DFT results

HSE06 run on AgAsO3 in C2/m, (110) surface, 4.1 Å film finished: electron affinity = 4.05 eV
PBEsol run on (010)-oriented orthorhombic ordered Sc0.6Ga0.2Al0.2N surface in #44, 8.8 Å thick film finished: electron affinity = 3.30 eV